Computed values

According to r2SCAN+D3(BJ)-ATM, a (100)-oriented surface of CuGaO4Sn2 in No. 12 (5.6 Å thick film) has a surface formation energy of 0.43 J/m^2.
At the HSE03 level, a (010)-oriented surface of La2PtSi2 in No. 12 (8.6 Å thick film) (remark: doubtful: it includes the strain energy of another functional's geometry) shows a surface formation energy of 1.33 J/m^2.
At the DFT (LDA) level, a (11-20)-oriented surface of ordered In0.2Ga0.8P in No. 160 (7.8 Å thick film) (remark: doubtful: it includes the strain energy of another functional's geometry) shows a surface formation energy of 0.88 J/m^2.
At the DFT (r2SCAN) level, the (110) surface of Ca5AuZn4 in P4/mmm (10.2 Å film) shows a surface formation energy of 0.72 J/m^2.
At the hybrid DFT (HSE06) level, the (110) surface of ScBiSe in P4/nmm (5.4 Å film) (remark: doubtful: it includes the strain energy of another functional's geometry) shows a surface formation energy of 0.39 J/m^2.
At the DFT (PBEsol) level, a (11-20)-oriented surface of N2SZr2 in No. 164 (3.6 Å thick film) shows a surface formation energy of 1.60 J/m^2.
At the BEEF-vdW level, a (110)-oriented surface of CoGaNbRh in No. 216 (8.6 Å thick film) (remark: doubtful: it includes the strain energy of another functional's geometry) shows a surface formation energy of 1.78 J/m^2.
At the hybrid DFT (HSE06) level, a (110)-oriented surface of CaO6Ra2Se in No. 225 (5.9 Å thick film) (remark: doubtful: it includes the strain energy of another functional's geometry) shows a surface formation energy of 1.11 J/m^2.
At the hybrid DFT (HSE06) level, the (110) surface of V5Cr4 in I4/mmm (6.1 Å film) (remark: doubtful: it includes the strain energy of another functional's geometry) shows a surface formation energy of 3.21 J/m^2.
According to vdW-DF-cx, a (0001)-oriented surface of Ag3AuPt2 in No. 164 (7.1 Å thick film) (remark: doubtful: it includes the strain energy of another functional's geometry) has a surface formation energy of 1.47 J/m^2.
According to hybrid DFT (HSE06), a (001)-oriented surface of MnNi5Zn6 in No. 71 (16.9 Å thick film) (remark: doubtful: it includes the strain energy of another functional's geometry) has a surface formation energy of 1.56 J/m^2.
At the DFT (LDA) level, a (100)-oriented surface of SiV7 in No. 139 (8.4 Å thick film) (remark: doubtful: it includes the strain energy of another functional's geometry) shows a surface formation energy of 2.76 J/m^2.